DFT results

We ran HISS on MgY2Au (P4/mmm) (remark: without LO-TO splitting) and found that its top optical phonon is 233 cm⁻¹.
When CrTa4 (R-3m) (constrained to the V4Cr lattice) is calculated with MACE-MPA-0 (machine-learned potential) (remark: without LO-TO splitting), the top optical phonon is 362 cm⁻¹.